Task: estimate the PBEsol result for GaN, layered hexagonal, buckling suppressed by constraint, cation-site dopants Ca (25%) and Si (25%) (zero stress, one Ga24Ca12Si12N48 special quasirandom structure (SQS)) (remark: not checked against measurements).
Answer: E − E_wz 327.9 meV per formula unit

Task: estimate the HISS result for Ge on Si's site next to a vacancy of Si in diamond cubic Si (Fd-3m) (net spin 1 μB at charge -1 and 0 μB at charge -2, in a metastable form at charge -1) (remark: such values missed their lab check).
Answer: vertical optical transition energy for electron ionization at q = -2 0.52 eV and vertical emission energy for radiative hole capture at charge state -2 0.90 eV

Task: estimate the r2SCAN result for a defect pair of a Li substitutional on Zn and a N substitutional on O in GaInO4Zn (P2/m) (ordered-cation model, ground-state structure for each q) (remark: the pair may not be bound; not checked against measurements).
Answer: algebraically smallest eigenvalue of P_ij, the elastic dipole tensor, in the -2 charge state with E_F at the valence-band edge (positive if the crystal expands) -8.1 eV, middle of the three eigenvalues of the elastic dipole P, charge state q = -2, Fermi level pinned at the VBM, P > 0 for expansion -0.5 eV and largest elastic dipole eigenvalue at charge -2, Fermi energy at the valence-band maximum (positive if the lattice expands) 2.9 eV

Task: estimate the r2SCAN+rVV10 result for wurtzite GaN co-doped with Ca (8.33% of cation sites) and Ta (4.17% of cation sites) (single-domain, fully relaxed Ga42Ca4Ta2N48 supercell, one special quasi-random structure) (remark: this method missed its lab check).
Answer: d33 piezoelectric coefficient 4.8 pm/V, d31 piezoelectric coefficient -2.2 pm/V, d15 piezoelectric coefficient -3.7 pm/V and thin-film piezoelectric coefficient d33,f along c, substrate-clamped 3.21 pm/V